Computed values

Formula  Space group  Case  observed  Functional  Remark  Result
Al4GaN4As  #119  +1.5% uniaxial strain parallel to [001]  -  r2SCAN  doubtful  optical reflectance for 589 nm light 6.416 %; refractive index at 589 nm 1.637; extinction coefficient κ (λ = 589 nm) 0.209
intermetallic ReNiSn  #215  pressure: 20 GPa  -  PBEsol  -  optical reflectance for 589 nm light 55.80 %; refractive index at 589 nm 3.679; extinction coefficient κ (λ = 589 nm) 3.376; refractive index at 193 nm 1.668; extinction coefficient κ (λ = 193 nm) 2.545
In3GaP3Sb  #8  -  -  r2SCAN  -  optical reflectance for 589 nm light 36.97 %; refractive index at 589 nm 3.970; extinction coefficient κ (λ = 589 nm) 0.702; refractive index at 193 nm 1.144; extinction coefficient κ (λ = 193 nm) 2.496
intermetallic Ti3Fe4In  #123  -  -  mBEEF  -  optical reflectance for 589 nm light 55.50 %; refractive index at 589 nm 5.057; extinction coefficient κ (λ = 589 nm) 2.961; refractive index at 193 nm 1.141; extinction coefficient κ (λ = 193 nm) 2.287
intermetallic Pt5Cd  #65  -  -  LDA  -  optical reflectance for 589 nm light 71.23 %; refractive index at 589 nm 2.264; extinction coefficient κ (λ = 589 nm) 4.563; refractive index at 193 nm 1.825; extinction coefficient κ (λ = 193 nm) 1.643
SbTeSe3  #11  pressure: 6 GPa  -  OFR2  -  optical reflectance for 589 nm light 60.16 %; refractive index at 589 nm 4.646; extinction coefficient κ (λ = 589 nm) 3.844; refractive index at 193 nm 1.007; extinction coefficient κ (λ = 193 nm) 1.698
WGe2 (tungsten digermanide)  #70  lattice fixed to that of TiGe2  -  PBEsol  -  optical reflectance for 589 nm light 57.64 %; refractive index at 589 nm 3.750; extinction coefficient κ (λ = 589 nm) 3.585; refractive index at 193 nm 1.742; extinction coefficient κ (λ = 193 nm) 3.572
Nb3Co2NiSi3 (niobium cobalt nickel silicide)  #156  -  -  SCAN  -  optical reflectance for 589 nm light 49.03 %; refractive index at 589 nm 4.787; extinction coefficient κ (λ = 589 nm) 2.019; refractive index at 193 nm 1.507; extinction coefficient κ (λ = 193 nm) 2.626
CdZn3O4 (cadmium zinc oxide)  #115  under biaxial strain of -2.25% in the (001) plane, other dimensions fixed  -  r2SCAN  -  optical reflectance for 589 nm light 13.31 %; refractive index at 589 nm 2.010; extinction coefficient κ (λ = 589 nm) 0.463; refractive index at 193 nm 1.930; extinction coefficient κ (λ = 193 nm) 0.481
intermetallic Pd3Au3In2  #47  -0.5% uniaxial strain parallel to [001]  -  r2SCAN  -  optical reflectance for 589 nm light 60.24 %; refractive index at 589 nm 2.409; extinction coefficient κ (λ = 589 nm) 3.551; refractive index at 193 nm 1.450; extinction coefficient κ (λ = 193 nm) 1.754
intermetallic V3Ta5  #123  -  -  r2SCAN-L  -  optical reflectance for 589 nm light 46.08 %; refractive index at 589 nm 3.160; extinction coefficient κ (λ = 589 nm) 2.477; refractive index at 193 nm 1.209; extinction coefficient κ (λ = 193 nm) 2.781
Ir2CoNiAl4  P4/mmm  -  -  OFR2  -  optical reflectance for 589 nm light 45.82 %; refractive index at 589 nm 2.718; extinction coefficient κ (λ = 589 nm) 2.498; refractive index at 193 nm 2.429; extinction coefficient κ (λ = 193 nm) 1.922
intermetallic TiAgAl3  #156  -  -  LDA  -  optical reflectance for 589 nm light 42.87 %; refractive index at 589 nm 2.955; extinction coefficient κ (λ = 589 nm) 2.247; refractive index at 193 nm 0.811; extinction coefficient κ (λ = 193 nm) 2.259
intermetallic Fe2Pt  #12  -  -  PBEsol  doubtful: the cells may differ in a second way, such as a distortion that only some of them made, so their differences needn't come from the stated change  optical reflectance for 589 nm light 59.64 %; refractive index at 589 nm 2.819; extinction coefficient κ (λ = 589 nm) 3.654; refractive index at 193 nm 1.252; extinction coefficient κ (λ = 193 nm) 1.660
CrRh2Pb  I4/mmm  -  -  LDA  -  optical reflectance for 589 nm light 61.31 %; refractive index at 589 nm 3.261; extinction coefficient κ (λ = 589 nm) 3.944; refractive index at 193 nm 1.620; extinction coefficient κ (λ = 193 nm) 2.055
PtGe  P63/mmc  on the lattice of NiGe  -  TASK  -  optical reflectance for 589 nm light 62.31 %; refractive index at 589 nm 1.796; extinction coefficient κ (λ = 589 nm) 3.353; refractive index at 193 nm 2.320; extinction coefficient κ (λ = 193 nm) 1.487
Ga3Al3N5P  #25  -  -  r2SCAN-L  -  optical reflectance for 589 nm light 19.08 %; refractive index at 589 nm 2.548; extinction coefficient κ (λ = 589 nm) 0.082; refractive index at 193 nm 2.546; extinction coefficient κ (λ = 193 nm) 1.917
Mn4GaC2As  #187  -  -  PBEsol  -  optical reflectance for 589 nm light 51.93 %; refractive index at 589 nm 3.656; refractive index at 193 nm 1.505; extinction coefficient κ (λ = 193 nm) 2.639
Rb2SnClBr5  #107  -  -  LAK  -  optical reflectance for 589 nm light 9.265 %; refractive index at 589 nm 1.875; extinction coefficient κ (λ = 589 nm) 0.000; refractive index at 193 nm 2.233; extinction coefficient κ (λ = 193 nm) 0.921
GeV5C5Sn  #25  -  -  r2SCAN  -  optical reflectance for 589 nm light 35.59 %; refractive index at 589 nm 2.868; extinction coefficient κ (λ = 589 nm) 1.689; refractive index at 193 nm 1.261; extinction coefficient κ (λ = 193 nm) 2.168
bcc niobium metal  -  +1.6% equibiaxial strain in (110)  unstrained Nb (Im-3m): refractive index 3.03 (at 632.8 nm)  AM05  -  optical reflectance for 589 nm light 56.31 %; refractive index at 589 nm 3.253; extinction coefficient κ (λ = 589 nm) 3.420; refractive index at 193 nm 0.711; extinction coefficient κ (λ = 193 nm) 2.722
Ga3Al3N4P2  P3m1  -  -  r2SCAN-L  -  optical reflectance for 589 nm light 21.45 %; refractive index at 589 nm 2.725; extinction coefficient κ (λ = 589 nm) 0.034; refractive index at 193 nm 2.292; extinction coefficient κ (λ = 193 nm) 2.098
intermetallic TaW4Mo5  #123  -  -  MS-PBEl  -  optical reflectance for 589 nm light 56.06 %; refractive index at 589 nm 3.607; extinction coefficient κ (λ = 589 nm) 3.407; refractive index at 193 nm 1.042; extinction coefficient κ (λ = 193 nm) 3.362
MoZrCN  #99  -  -  OFR2  -  optical reflectance for 589 nm light 56.59 %; refractive index at 589 nm 2.354; extinction coefficient κ (λ = 589 nm) 3.232; refractive index at 193 nm 2.094; extinction coefficient κ (λ = 193 nm) 2.063